Computed values

Formula & Method & Remark & Dielectric constant κ (static) \\
\hline
amorphous 38Al$_{2}$O$_{3}$–27.8La$_{2}$O$_{3}$–19.4Y$_{2}$O$_{3}$–14.8HfO$_{2}$ (mol%) & DFT (r2SCAN) & a learned potential made the glass & 17.0 \\
amorphous 36.1La$_{2}$O$_{3}$–63.9TiO$_{2}$ (mol%) & DFT (r2SCAN) & a learned potential made the glass & 23.6 \\